Formula & Case & Method & Remark & Vertical (0 → -1) level relative to the valence band maximum of 4H-SiC [eV] & Lattice relaxation energy following the vertical 0 → -1 transition [eV] & Vertical (-1 → 0) level relative to the valence band maximum of 4H-SiC [eV] & Lattice relaxation energy following the vertical -1 → 0 transition [eV] & ΔQ between the relaxed geometries of charge states 0 and -1 [amu^½ Å] \\
\hline
interstitial carbon close to the interface of SiO$_{2}$ with the (1$\bar{1}$00) face of 4H-SiC & 3.9 Å into the 4H-SiC from interface 1, bonded to 1 C + 2 Si at charge +2, bonded to 1 C + 3 Si at charge -2 & DFT-HSE06 & one site in one model; this method missed its lab check; includes rebonding & 3.58 & 1.08 & 1.91 & 0.59 & 4.4 \\